Q: What does HSE give for a neutral Ag-on-Pd antisite (6-fold site) in AgPd2AuO4 in P2/m (24-atom cell)?
A: The calculated largest spacing between adjacent energy levels near the Fermi level is 0.240 eV and the calculated highest occupied to lowest unoccupied eigenvalue gap is 0.000 eV.

Task: estimate the HSE result for Zn substituting for Al in LiAlTe2 in I-42d (1 in 10).
Answer: calculated largest spacing between adjacent energy levels near the Fermi level 2.979 eV and calculated highest occupied to lowest unoccupied eigenvalue gap 0.000 eV

Task: estimate the HSE result for the I_Br defect in tetragonal Cs₂SnBr₂Cl₄ in I4/mmm (sublattice concentration 1/8) (remark: doubtful).
Answer: calculated largest spacing between adjacent energy levels near the Fermi level 2.950 eV

Q: What does HSE give for the Te_Zn (q = 0) defect (site 4 of 5) in trigonal CdZn₅S₄Te₂ in P3m1 (36 atoms/cell)?
A: The calculated largest spacing between adjacent energy levels near the Fermi level is 1.102 eV and the calculated highest occupied to lowest unoccupied eigenvalue gap is 1.102 eV.